First-principles data

Formula  System  Theory  Remark  Bader charge of Si (ground state) [e]  Bader charge of Si (with the core hole, counting its charge) [e]
silicon (100) surface in the 2×1 reconstruction with one hydrogen atom bonded to each dimer atom  surface Si atom (bonded to 3 Si, and to B of the adsorbate; level with the adsorbate-free surface's top heavy atom) beside the adsorbed product of the step Si-H* + BCl3 → Si-BCl2* + HCl, coverage 0.85 per nm²  r²SCAN on r²SCAN+rVV10 geometries  the product may have lower forms  0.50  -1.14
amorphous Si3N4 with NH2 and NH surface densities of 4.3 and 4.3 nm⁻², respectively  surface Si atom (bonded to 3 N, and to N of the adsorbate; 1.3 Å below the adsorbate-free surface's top heavy atom) beside intact adsorbed Zr(NMe2)4, coverage 0.86 per nm²  r²SCAN on r²SCAN+rVV10 geometries  one small patch, and a learned potential made the glass; the surface is metastable, as it has a lower form; partly dissociated, with a bond stretched by over 18%; a bond of the surface opens  3.06  2.96